Crystal & Symmetry & Case & Functional & Result \\
\hline
WTeSe & P-6m2 & elements: metals & r2SCAN+rVV10 & energy of the cheapest swap of two unlike atoms 6.60 eV \\
HAsO3 & P-1 & - & the RPA on parting layers (on PBEsol's orbitals, with r2SCAN+D4's spacing and relaxation) & exfoliation energy by the RPA 36.2 meV/Å² \\
LaAg2In & Fm-3m & - & DFT-PBEsol & bulk modulus 78 GPa \\
ordered Mg5.75Zn0.25SbAsN2 & Amm2 & - & DFT-r2SCAN & electronic permittivity by r2SCAN 9.66 \\
Y2Mg2Si2Te & P6_3/mmc & - & r2SCAN+rVV10 & volume 24.8 Å³ per atom \\
Ti10Bi3O5 & C2/m & - & DFT-r2SCAN & largest atomic moment 0.33 μB; magnetisation 0.00 T; size of the spin polarisation at Fermi level 0.00 %; lead of parallel spins over the best other order -5.2 meV per magnetic atom \\
Ta4Pt3Se6S8 & P-3 & - & DFT-r2SCAN & formation energy -0.87 eV per atom \\
Ta10As3Se2 & Cmme & - & DFT-r2SCAN & calculated band gap 0.00 eV \\